Compound; Symmetry; System; Theory; max. long-lived d moment (PM state) [μB]; Largest unscreened (instantaneous) d-shell local moment [μB]
Mn₂Ge; P-62m; (10-10) surface, thickness t = 11.1 Å; PBEsol+DMFT; 3.447; 3.608
GdFe₂; Fd-3m; -; PBEsol+DMFT; 1.186; 2.102
layered perovskite distrontium ruthenate; I4/mmm; yttrium atom occupying a strontium lattice site, sublattice concentration 1/10; PBEsol+DMFT; 0.948; 1.753
Pd₉Ni₂Te; P4/mmm; -; PBEsol+DMFT; 0.756; 1.044